Sc2FeAg (P4/mmm), (110) surface, 4.4 Å film by HISS+SOC (remark: doubtful) → work function 3.04 eV
Pt5SnSb (P4/mmm), Bi_Sb center, 1 out of 4 by LDA → substitution energy 0.99 eV